compound, space group, theory, net magnetic moment [μB per atom]
VNaO3, R-3, DFT (r2SCAN), 0.0
Mg7SrP, I4mm, DFT (r2SCAN), 0.0
Nb5N7, C2/m, DFT (r2SCAN), 0.0
ScLiCs2F6, Fm-3m, DFT (r2SCAN), 0.0
K2CoIO6, I4/mmm, r2SCAN+rVV10, 0.0
RuSbAs, Pmn21, DFT (r2SCAN), 0.0
ordered InOI0.5Cl0.5, Pmm2, r2SCAN+rVV10, 0.0
SnAsI, R3m, HSE06+D3, 0.0